Simulation summary

| Crystal | Space group | System | Functional | RPBE formation energy with respect to the mixture of competing phases [meV/atom] |
|---|---|---|---|---|
| PtTl2 | I4/mcm | compare: mixture | RPBE against the same mixture relaxed again | 16 |